TlCl [Pm-3m], on the r2SCAN+rVV10 structure by HISS => computed band gap E_g 3.00 eV [experiment: band gap = 3.25 eV (CsCl structure, 4.2 K, indirect, X6+ to R6-)]